r2SCAN meta-GGA run on Al3 Hf3 Pd1 [Cmcm] finished: field gradient Vzz (Pd) = -7.33 ×10²¹ V/m², field gradient's asymmetry (Pd) = 0.56, quadrupole coupling size (Pd) = 117 MHz, highest NQR line (Pd) = 33.3 MHz
r2SCAN meta-GGA run on Al2 Au7 Cu2 [C2/m] finished: field gradient Vzz (Cu) = 1.33 ×10²¹ V/m², field gradient's asymmetry (Cu) = 0.55, quadrupole coupling size (Cu) = 7.08 MHz, highest NQR line (Cu) = 3.71 MHz, field gradient Vzz (Al) = -1.17 ×10²¹ V/m², field gradient's asymmetry (Al) = 0.27
r2SCAN+U run on Ba2 Ca1 Cu1 F14 Ni2 [C2/c] finished: field gradient Vzz (Ba) = 4.64 ×10²¹ V/m², field gradient's asymmetry (Ba) = 0.11, quadrupole coupling size (Ba) = 26.5 MHz, highest NQR line (Ba) = 13.3 MHz, field gradient Vzz (Ca) = -2.26 ×10²¹ V/m², field gradient's asymmetry (Ca) = 0.77
r2SCAN meta-GGA run on Al1 O4 Rb1 Si1 [P6_3] finished: field gradient Vzz (Rb) = -1.02 ×10²¹ V/m², field gradient's asymmetry (Rb) = 0.00, quadrupole coupling size (Rb) = 3.29 MHz, highest NQR line (Rb) = 1.65 MHz, field gradient Vzz (Al) = 0.39 ×10²¹ V/m², field gradient's asymmetry (Al) = 0.00
r2SCAN meta-GGA run on BiOF [Pbcm] finished: field gradient Vzz (Bi) = -30.2 ×10²¹ V/m², field gradient's asymmetry (Bi) = 0.01, quadrupole coupling size (Bi) = 308 MHz, highest NQR line (Bi) = 51.3 MHz, field gradient Vzz (O) = -1.83 ×10²¹ V/m², field gradient's asymmetry (O) = 0.47
r2SCAN meta-GGA run on iridium trifluoride [Fd-3m] finished: field gradient Vzz (F) = 18.3 ×10²¹ V/m², field gradient's asymmetry (F) = 0.74
r2SCAN meta-GGA run on Ti1 Zn15 [P-6m2] finished: field gradient Vzz (Ti) = 0.40 ×10²¹ V/m², field gradient's asymmetry (Ti) = 0.00, quadrupole coupling size (Ti) = 2.42 MHz, highest NQR line (Ti) = 0.518 MHz
r2SCAN meta-GGA run on Ca2 Ga3 Rh2 [C2/m] finished: field gradient Vzz (Ca) = -3.48 ×10²¹ V/m², field gradient's asymmetry (Ca) = 0.20, quadrupole coupling size (Ca) = 3.43 MHz, highest NQR line (Ca) = 0.733 MHz, field gradient Vzz (Rh) = -11.1 ×10²¹ V/m², field gradient's asymmetry (Rh) = 0.38
r2SCAN meta-GGA run on Y3Pd2Ge4 [C2/m] finished: field gradient Vzz (Pd) = 2.15 ×10²¹ V/m², field gradient's asymmetry (Pd) = 0.41, quadrupole coupling size (Pd) = 34.2 MHz, highest NQR line (Pd) = 9.95 MHz
r2SCAN+rVV10 run on C14H20N2O4 [C2/c] finished: field gradient Vzz (N) = -5.05 ×10²¹ V/m², field gradient's asymmetry (N) = 0.60, quadrupole coupling size (N) = 2.50 MHz, highest NQR line (N) = 2.25 MHz
r2SCAN meta-GGA run on La2 Ni1 Pt3 Si4 [P-4m2] finished: field gradient Vzz (La) = 5.06 ×10²¹ V/m², field gradient's asymmetry (La) = 0.33, quadrupole coupling size (La) = 25.2 MHz, highest NQR line (La) = 5.34 MHz, field gradient Vzz (Ni) = 0.08 ×10²¹ V/m², field gradient's asymmetry (Ni) = 0.00
r2SCAN+rVV10 run on Cs3LaPu2Se6 [C2/m] finished: field gradient Vzz (La) = 5.56 ×10²¹ V/m², field gradient's asymmetry (La) = 0.04, quadrupole coupling size (La) = 27.7 MHz, highest NQR line (La) = 5.93 MHz
r2SCAN meta-GGA run on Al8 Hf1 [I4/mmm] finished: field gradient Vzz (Hf) = 0.32 ×10²¹ V/m², field gradient's asymmetry (Hf) = 0.00, quadrupole coupling size (Hf) = 26.0 MHz, highest NQR line (Hf) = 5.56 MHz
r2SCAN meta-GGA run on Ag1 Cu1 Se2 Sr1 [C2/m] finished: field gradient Vzz (Ag) = 8.01 ×10²¹ V/m², field gradient's asymmetry (Ag) = 0.23, field gradient Vzz (Sr) = 3.58 ×10²¹ V/m², field gradient's asymmetry (Sr) = 0.25, quadrupole coupling size (Sr) = 26.4 MHz, highest NQR line (Sr) = 4.38 MHz
r2SCAN meta-GGA run on Al1 La1 Mn1 Ni3 [P-6m2] finished: field gradient Vzz (La) = 5.24 ×10²¹ V/m², field gradient's asymmetry (La) = 0.00, quadrupole coupling size (La) = 26.1 MHz, highest NQR line (La) = 5.60 MHz, field gradient Vzz (Mn) = -5.08 ×10²¹ V/m², field gradient's asymmetry (Mn) = 0.00
r2SCAN meta-GGA run on In1 Rh1 Y2 [P4/mmm] finished: field gradient Vzz (Y) = 0.48 ×10²¹ V/m², field gradient's asymmetry (Y) = 0.00, field gradient Vzz (Rh) = 1.76 ×10²¹ V/m², field gradient's asymmetry (Rh) = 0.00, field gradient Vzz (In) = -8.11 ×10²¹ V/m², field gradient's asymmetry (In) = 0.00
r2SCAN+rVV10 run on Ba2 Ir2 Si1 Sn1 [P4mm] finished: field gradient Vzz (Sn) = -5.52 ×10²¹ V/m², field gradient's asymmetry (Sn) = 0.00, field gradient Vzz (Si) = 1.25 ×10²¹ V/m², field gradient's asymmetry (Si) = 0.00
r2SCAN meta-GGA run on B2 C1 Co2 La1 [I4/mmm] finished: field gradient Vzz (C) = -1.78 ×10²¹ V/m², field gradient's asymmetry (C) = 0.00
r2SCAN+rVV10 run on Br1 Cl1 H1 Tm1 [P6_3mc] finished: field gradient Vzz (H) = -0.57 ×10²¹ V/m², field gradient's asymmetry (H) = 0.00, quadrupole coupling size (H) = 0.039 MHz, highest NQR line (H) = 0.029 MHz, field gradient Vzz (Br) = 5.53 ×10²¹ V/m², field gradient's asymmetry (Br) = 0.00
r2SCAN meta-GGA run on Cr2 Eu1 K1 O8 [C2/m] finished: field gradient Vzz (K) = -1.83 ×10²¹ V/m², field gradient's asymmetry (K) = 0.19, quadrupole coupling size (K) = 2.67 MHz, highest NQR line (K) = 1.34 MHz, field gradient Vzz (Cr) = 1.10 ×10²¹ V/m², field gradient's asymmetry (Cr) = 0.83
r2SCAN meta-GGA run on Ga1 In2 Mg4 [Immm] finished: field gradient Vzz (In) = -11.9 ×10²¹ V/m², field gradient's asymmetry (In) = 0.42, quadrupole coupling size (In) = 222 MHz, highest NQR line (In) = 36.4 MHz, field gradient Vzz (Ga) = 8.21 ×10²¹ V/m², field gradient's asymmetry (Ga) = 0.43
r2SCAN+rVV10 run on Ag1 Br6 Rb1 Re1 [P-31c] finished: field gradient Vzz (Rb) = -1.78 ×10²¹ V/m², field gradient's asymmetry (Rb) = 0.01, quadrupole coupling size (Rb) = 5.76 MHz, highest NQR line (Rb) = 2.88 MHz, field gradient Vzz (Ag) = 2.07 ×10²¹ V/m², field gradient's asymmetry (Ag) = 0.01
r2SCAN meta-GGA run on Co3 Ni1 Sc4 [P4/mmm] finished: field gradient Vzz (Sc) = -0.17 ×10²¹ V/m², field gradient's asymmetry (Sc) = 0.64, quadrupole coupling size (Sc) = 0.909 MHz, highest NQR line (Sc) = 0.186 MHz, field gradient Vzz (Ni) = 0.88 ×10²¹ V/m², field gradient's asymmetry (Ni) = 0.00
r2SCAN+U run on Ca1 Np2 O8 Sr1 [C2/m] finished: field gradient Vzz (Sr) = -4.29 ×10²¹ V/m², field gradient's asymmetry (Sr) = 0.67, quadrupole coupling size (Sr) = 31.6 MHz, highest NQR line (Sr) = 5.08 MHz, field gradient Vzz (Ca) = -2.53 ×10²¹ V/m², field gradient's asymmetry (Ca) = 0.42